- monoclinic HfO2 (P21/c), Fe on Hf's site, charge -2, 4 unpaired electrons: DFT-r2SCAN 7th shortest Fe–O interatomic distance 2.42 angstrom, bond-stretching force constant k between Fe and its 7th closest O atom -0.9 eV/Å²